## ordered Hf0.5Zr0.5O2 (P-1, no. 2), Au_i defect, an ordered alloy
hybrid DFT (HSE06) results
remark: this charge state isn't settled
shortest Au–O bond length, q = -2: 2.24 Å
shortest Au–O bond length, q = -3: 2.29 Å